Computed values

When Zn<sub>3</sub>Pb<sub>2</sub>S<sub>5</sub> in No. 160 is calculated with M06-HF, the calculated band gap E<sub>g</sub> is 5.76 eV. When CoFe<sub>2</sub>Ge in No. 123 is calculated with MACE-MPA-0 (machine-learned potential), the E<sub>form</sub> is -0.09 eV/atom. In the lab, ZnSe (sphalerite, F-43m) shows a band gap of 2.58 eV (at Γ). We ran GW (G0W0@PBE) on ZnSe in No. 186 and found that its calculated lowest direct band-gap energy E<sub>dir</sub> is 2.409 eV. We ran PET-OMat-S (machine-learned potential) on GaAu<sub>3</sub> in No. 62 and found that its E<sub>form</sub> is -0.12 eV/atom. We ran HSEsol+SOC on Sn<sub>4</sub>AgPt<sub>3</sub>Ba<sub>2</sub> in No. 115 and found that its calculated band gap E<sub>g</sub> is 0.00 eV. We ran HSE06 hybrid DFT on B<sub>5</sub>Al<sub>3</sub>PSb<sub>7</sub> in No. 25 (remark: doubtful) and found that its calculated lowest direct band-gap energy E<sub>dir</sub> is 0.356 eV. We ran HSE06 hybrid DFT on LiMg2AlSe4 in I-4 and found that its second-order elastic constant C<sub>33</sub> is 60.08 GPa, its second-order elastic constant C<sub>44</sub> is 25.47 GPa, its Hill-averaged Poisson ratio is 0.316, its polycrystalline longitudinal sound velocity is 4.578 km/s, its isotropic aggregate V<sub>S</sub> is 2.376 km/s and its Debye temperature from elastic constants is 272.0 K. When TiCdCl<sub>6</sub> in No. 148 is calculated with DFT (PBEsol), the bulk elastic modulus is 26 GPa.